DFT results

Calculations on P substituting for O (PO) (site 2 of 3) in Sr2Hf3O8 (C2/m) (substitution level 1/16) with hybrid DFT (HSE06) yield a calculated max. energy gap near E_F of 2.112 eV, a calculated ε(lowest unoccupied) − ε(highest occupied) of 1.728 eV, a total spin magnetic moment of the cell of 1 Bohr magnetons and a largest local spin magnetic moment μ_spin of 0.533 Bohr magnetons. Calculations on Ni substituting for Nb (NiNb) in fergusonite YNbO4 (substitution level 1/4) with PBEsol+DMFT yield a largest lasting magnetic moment of any d shell in the paramagnetic regime of 0.517 Bohr magnetons and an instantaneous d-shell moment (maximum over sites) of 1.346 Bohr magnetons.